Computed values

rock salt titanium mononitride(1 1 0) surface (Fm-3m, No. 225), 10.3 Å film by LDA → work function 3.50 eV [experiment: TiN (Fm-3m): work function 3.75 eV]
elemental silver, (11-20) thin film, about 7 Å thick, with In for the outermost Ag by PBEsol → work function 4.17 eV